compound & space group & theory & magnetization M [μB per atom] \\
\hline
TiNbSb & No. 139 & DFT (r2SCAN) & 0.00 \\